Task: estimate the r²SCAN result for O6 Pd1 Te1 Ti1 (space group P-31c, trigonal).
Answer: largest phonon frequency in the Brillouin zone 702 cm^-1, highest zone-center longitudinal optical phonon frequency 693 cm^-1, mean phonon frequency 384 cm^-1, first-moment Debye temperature 737 K, max. phononic bandgap width 42 cm^-1 and vibrational energy at 0 K 71.5 meV/atom

Task: estimate the r²SCAN+rVV10 result for B1 potassium bromide.
Answer: largest phonon frequency in the Brillouin zone 169 cm^-1, highest zone-center longitudinal optical phonon frequency 169 cm^-1, mean phonon frequency 96 cm^-1, first-moment Debye temperature 184 K, max. phononic bandgap width 10 cm^-1 and vibrational energy at 0 K 17.9 meV/atom
Experiment gives it a zone-centre LO phonon of 163 cm⁻¹ (rock-salt, neutron scattering) and a Debye temperature of 177 K (rock salt).

Task: estimate the r²SCAN result for caesium chlorate (space group R3m, rhombohedral).
Answer: largest phonon frequency in the Brillouin zone 1016 cm^-1, highest zone-center longitudinal optical phonon frequency 1016 cm^-1, mean phonon frequency 349 cm^-1, first-moment Debye temperature 670 K, max. phononic bandgap width 333 cm^-1 and vibrational energy at 0 K 65.0 meV/atom

Task: estimate the r²SCAN+U result for Al1 Ba1 F7 Mn1 (space group C2/c, monoclinic).
Answer: largest phonon frequency in the Brillouin zone 685 cm^-1, highest zone-center longitudinal optical phonon frequency 685 cm^-1, mean phonon frequency 286 cm^-1, first-moment Debye temperature 548 K, max. phononic bandgap width 74 cm^-1 and vibrational energy at 0 K 53.1 meV/atom

Task: estimate the r²SCAN result for F6 Ir1 Pd1 (space group R-3, rhombohedral).
Answer: largest phonon frequency in the Brillouin zone 621 cm^-1, highest zone-center longitudinal optical phonon frequency 621 cm^-1, mean phonon frequency 282 cm^-1, first-moment Debye temperature 542 K, max. phononic bandgap width 52 cm^-1 and vibrational energy at 0 K 52.5 meV/atom

Q: What does r²SCAN+rVV10 give for Ba2 In1 O1 Sb1 (space group P2$_1$/m, monoclinic)?
A: The largest phonon frequency in the Brillouin zone is 432 cm^-1, the highest zone-center longitudinal optical phonon frequency is 432 cm^-1, the mean phonon frequency is 136 cm^-1, the first-moment Debye temperature is 260 K, the max. phononic bandgap width is 81 cm^-1 and the vibrational energy at 0 K is 25.2 meV/atom.

Q: What does r²SCAN give for TiFeRhGa (space group F-43m) (remark: may be too low, without LO-TO splitting)?
A: The largest phonon frequency in the Brillouin zone is 325 cm^-1.

Q: What does r²SCAN+U give for monoclinic Li$_2$MnO$_3$?
A: The largest phonon frequency in the Brillouin zone is 718 cm^-1, the highest zone-center longitudinal optical phonon frequency is 707 cm^-1, the mean phonon frequency is 418 cm^-1, the first-moment Debye temperature is 801 K, the max. phononic bandgap width is 0 cm^-1 and the vibrational energy at 0 K is 77.7 meV/atom.

Task: estimate the r²SCAN result for In4 Pd1 Sr1 (space group Cmcm, orthorhombic).
Answer: largest phonon frequency in the Brillouin zone 182 cm^-1, mean phonon frequency 99 cm^-1, first-moment Debye temperature 191 K, max. phononic bandgap width 0 cm^-1, vibrational energy at 0 K 18.5 meV/atom and constant-volume specific heat (Cv, 298 K) 0.224 kJ/(kg K)

Q: What does r²SCAN give for cuprous tetrafluoroborate (space group P2$_1$/c, monoclinic)?
A: The largest phonon frequency in the Brillouin zone is 1224 cm^-1, the highest zone-center longitudinal optical phonon frequency is 1224 cm^-1, the mean phonon frequency is 409 cm^-1, the first-moment Debye temperature is 785 K, the max. phononic bandgap width is 210 cm^-1 and the vibrational energy at 0 K is 76.1 meV/atom.

Q: What does r²SCAN give for SrCaLaBiO6 (space group Pc)?
A: The largest phonon frequency in the Brillouin zone is 618 cm^-1, the highest zone-center longitudinal optical phonon frequency is 618 cm^-1, the mean phonon frequency is 286 cm^-1, the first-moment Debye temperature is 548 K, the max. phononic bandgap width is 36 cm^-1 and the vibrational energy at 0 K is 53.1 meV/atom.

Q: What does r²SCAN+U give for tetragonal magnesium manganese(III) oxide?
A: The largest phonon frequency in the Brillouin zone is 722 cm^-1, the highest zone-center longitudinal optical phonon frequency is 722 cm^-1, the mean phonon frequency is 385 cm^-1, the first-moment Debye temperature is 738 K, the max. phononic bandgap width is 0 cm^-1 and the vibrational energy at 0 K is 71.5 meV/atom.

Task: estimate the r²SCAN+rVV10 result for Cr2 O8 Pt1 (space group C2/m, monoclinic).
Answer: largest phonon frequency in the Brillouin zone 1096 cm^-1, highest zone-center longitudinal optical phonon frequency 1095 cm^-1, mean phonon frequency 437 cm^-1, first-moment Debye temperature 839 K, max. phononic bandgap width 217 cm^-1 and vibrational energy at 0 K 81.3 meV/atom

Task: estimate the r²SCAN result for Ge3 O25 P6 Si2 (space group P-31c, trigonal).
Answer: largest phonon frequency in the Brillouin zone 1299 cm^-1, mean phonon frequency 551 cm^-1, first-moment Debye temperature 1056 K, max. phononic bandgap width 218 cm^-1, vibrational energy at 0 K 102.4 meV/atom and constant-volume specific heat (Cv, 298 K) 0.632 kJ/(kg K)

Q: What does r²SCAN+U give for olivine lithium manganese arsenate?
A: The largest phonon frequency in the Brillouin zone is 895 cm^-1, the highest zone-center longitudinal optical phonon frequency is 895 cm^-1, the mean phonon frequency is 370 cm^-1, the first-moment Debye temperature is 710 K, the max. phononic bandgap width is 233 cm^-1 and the vibrational energy at 0 K is 68.8 meV/atom.

Q: What does r²SCAN give for Ba1 Bi1 F6 (space group P4$_2$/mcm, tetragonal) (remark: has imaginary modes; may be too low, without LO-TO splitting)?
A: The largest phonon frequency in the Brillouin zone is 500 cm^-1.